scission of surface-bound CHCH(CH)O into surface-bound CHCHO and CH on Rh(100) was studied in rev-vdW-DF2, where its C-C distance in the transition state (breaking bond) equals 1.83 Å, its magnitude of the transition state's imaginary frequency (rigid slab) equals 594 cm-1, its net Bader charge on the adsorbate in the transition state equals -0.84 e and its zero-point correction to the forward barrier equals -0.08 eV.
Within rev-vdW-DF2, the elementary step CCHCHCHCHC_ad → 2 CHCHC_ad on Si-terminated Mo5Si3(110) is found to have a C-C distance in the transition state (breaking bond) of 2.24 Å, a magnitude of the transition state's imaginary frequency (rigid slab) of 413 cm-1, a net Bader charge on the adsorbate in the transition state of -3.32 e and a zero-point correction to the forward barrier of -0.13 eV.